Simulation summary

1. isolated Cr⁰–Fe⁰ atom pair, lowest state found, E(AB) − E(A) − E(B): scalar-relativistic LDA (remark: not checked against measurements) interaction energy ΔE_int at 1.8 Å -2.390 eV, interaction energy ΔE_int at 2 Å -2.263 eV
2. isolated Kr⁰–Pb⁰ atom pair, lowest state found, E(AB) − E(A) − E(B): scalar-relativistic MP2 (remark: not checked against measurements; lacks spin-orbit coupling, which matters here) interaction energy ΔE_int at 3 Å 0.004 eV, interaction energy ΔE_int at 3.25 Å -0.071 eV
3. isolated V⁰–Cs⁰ atom pair, lowest state found, E(AB) − E(A) − E(B): scalar-relativistic Hartree-Fock (remark: not checked against measurements) interaction energy ΔE_int at 0.3 Å 7989.1 eV, interaction energy ΔE_int at 0.35 Å 5410.2 eV, interaction energy ΔE_int at 0.4 Å 3822.1 eV, interaction energy ΔE_int at 0.45 Å 2775.9 eV, interaction energy ΔE_int at 0.5 Å 2024.9 eV, interaction energy ΔE_int at 0.6 Å 1108.7 eV
4. an isolated pair of neutral Li and Hf atoms, lowest electronic state found, relative to the separate atoms: scalar-relativistic CCSD(T) (remark: not checked against measurements; lacks spin-orbit coupling, which matters here) interaction energy ΔE_int at 2.2 Å 0.034 eV
5. isolated Co⁰–Tc⁰ atom pair, lowest state found, E(AB) − E(A) − E(B): scalar-relativistic r²SCAN (remark: not checked against measurements; r2SCAN's free Co atom has a configuration that isn't the lowest in CCSD(T); r2SCAN's free Tc atom has a configuration that isn't the lowest in CCSD(T)) interaction energy ΔE_int at 1.5 Å 5.068 eV, interaction energy ΔE_int at 1.6 Å 1.790 eV, interaction energy ΔE_int at 1.8 Å -0.988 eV, interaction energy ΔE_int at 2 Å -2.296 eV
6. an isolated pair of neutral Pd and Re atoms, lowest electronic state found, relative to the separate atoms: scalar-relativistic r²SCAN (remark: not checked against measurements; lacks spin-orbit coupling, which matters here) interaction energy ΔE_int at 1.1 Å 148.0 eV, interaction energy ΔE_int at 1.2 Å 90.73 eV, interaction energy ΔE_int at 1.3 Å 55.42 eV, interaction energy ΔE_int at 1.4 Å 33.66 eV, interaction energy ΔE_int at 1.5 Å 20.33 eV, interaction energy ΔE_int at 1.6 Å 11.93 eV
7. isolated Mo⁰–Ba⁰ atom pair, lowest state found, E(AB) − E(A) − E(B): scalar-relativistic CCSD(T) (remark: not checked against measurements; less sure, as one determinant describes the pair poorly) interaction energy ΔE_int at 2 Å 2.692 eV, interaction energy ΔE_int at 2.2 Å 0.993 eV, interaction energy ΔE_int at 2.4 Å 0.368 eV
8. isolated O⁰–Mg⁰ atom pair, lowest state found, E(AB) − E(A) − E(B): scalar-relativistic r²SCAN (remark: not checked against measurements) interaction energy ΔE_int at 0.7 Å 88.46 eV, interaction energy ΔE_int at 0.8 Å 57.41 eV, interaction energy ΔE_int at 0.9 Å 38.46 eV, interaction energy ΔE_int at 1 Å 24.51 eV, interaction energy ΔE_int at 1.1 Å 13.95 eV, interaction energy ΔE_int at 1.2 Å 6.943 eV
9. an isolated pair of neutral He and Ni atoms, lowest electronic state found, relative to the separate atoms: scalar-relativistic CCSD(T) (remark: not checked against measurements) interaction energy ΔE_int at 1.4 Å 1.180 eV, interaction energy ΔE_int at 1.5 Å 0.999 eV, interaction energy ΔE_int at 1.6 Å 0.756 eV, interaction energy ΔE_int at 2.4 Å 0.239 eV, interaction energy ΔE_int at 2.6 Å 0.154 eV, interaction energy ΔE_int at 2.8 Å 0.088 eV
10. isolated Si⁰–La⁰ atom pair, lowest state found, E(AB) − E(A) − E(B): scalar-relativistic CCSD(T) (remark: not checked against measurements) interaction energy ΔE_int at 0.6 Å 833.5 eV, interaction energy ΔE_int at 0.7 Å 502.3 eV, interaction energy ΔE_int at 0.8 Å 318.0 eV, interaction energy ΔE_int at 0.9 Å 214.2 eV, interaction energy ΔE_int at 1 Å 150.6 eV, interaction energy ΔE_int at 1.1 Å 105.3 eV
11. an isolated pair of neutral Cl and Ru atoms, lowest electronic state found, relative to the separate atoms: scalar-relativistic Hartree-Fock (remark: not checked against measurements) interaction energy ΔE_int at 0.25 Å 8055.5 eV, interaction energy ΔE_int at 0.3 Å 5332.9 eV, interaction energy ΔE_int at 0.35 Å 3715.3 eV, interaction energy ΔE_int at 0.4 Å 2591.1 eV, interaction energy ΔE_int at 0.45 Å 1851.1 eV, interaction energy ΔE_int at 0.5 Å 1361.4 eV
12. isolated Si⁰–Cd⁰ atom pair, lowest state found, E(AB) − E(A) − E(B): scalar-relativistic Hartree-Fock (remark: not checked against measurements) interaction energy ΔE_int at 0.2 Å 11884.8 eV, interaction energy ΔE_int at 0.25 Å 7310.8 eV, interaction energy ΔE_int at 0.3 Å 4852.7 eV, interaction energy ΔE_int at 0.35 Å 3382.4 eV, interaction energy ΔE_int at 0.4 Å 2383.3 eV, interaction energy ΔE_int at 0.45 Å 1709.1 eV